compound  space group  system  theory  remark  result
Ti-Co-Pt-Al compound TiCoPtAl  I-4m2  vanadium dopant on a Ti site, 1 in every 8 substituted  LDA  doubtful: it includes the strain energy of another functional's geometry  ΔE<sub>sub</sub> 1.15 eV
Cs2IrOCl5  Cmcm  (001) surface, 8.6 Å film  r2SCAN  -  EA 5.07 eV
Ta2Pd  Fmmm  (001) surface, 12.8 Å film  MS0  -  electronic density of states near the Fermi level (within about 0.2 eV) 0.969 states/eV per atom
Y-Rh-Pd-Ga compound Y<sub>2</sub>Rh<sub>3</sub>PdGa<sub>4</sub>  C222  La dopant on an Y site (La<sub>Y</sub>), 1 in every 6 substituted  PBEsol  -  ΔE<sub>sub</sub> 0.02 eV
(001)-oriented orthorhombic CaNbO<sub>3</sub> surface  -  d<sub>slab</sub> = 8.2 Å  r2SCAN  -  electronic density of states near the Fermi level (within about 0.2 eV) 0.356 states/eV per atom
CsKNH<sub>5</sub>  Cm  -  PBEsol  -  static relative permittivity 7.0
Sr<sub>2</sub>Cu<sub>4</sub>InGe<sub>3</sub> (strontium copper indium germanide)  P-4m2  neutral vacancy on the Ge sublattice (V<sub>Ge</sub>) (4-fold site), 30-atom simulation cell  AM05  -  electronic density of states near the Fermi level (within about 0.4 eV) 0.469 states/eV per atom
Ge<sub>2</sub>Si<sub>3</sub>C<sub>3</sub>  Pm  B dopant on a C site (B<sub>C</sub>) (site 1 of 3), 1 in every 12 substituted  LDA  -  electronic density of states near the Fermi level (within about 0.4 eV) 0.109 states/eV per atom